Calculated properties

Formula, System, Method, Remark, Surface reaction barrier starting from the adsorbed state [eV], Apparent barrier (transition state vs. separated reactants) [eV]
bare Pt(111) surface, "reaction RuO4 → RuO3* + O*, cell footprint 1.07 nm²", optB88-vdW//r2SCAN+rVV10, r2SCAN+rVV10 missed its lab check on barriers; a structure isn't fully relaxed; its electronic state is in doubt, 0.67, -1.14